Calculated properties

Formula	Symmetry	Theory	Result
MgTiNi2Sb2	I-42d, #122	r2SCAN+rVV10	density 6.87 g/cm3; energy above the lowest-energy combination of other phases -72 meV/atom; cohesive energy (E_coh) 4.31 eV/atom
ScH	P4/nmm	vdW-DF3-opt2	density 2.89 g/cm3; energy above the lowest-energy combination of other phases 64 meV/atom; total DOS at the Fermi energy 0.69 per eV per atom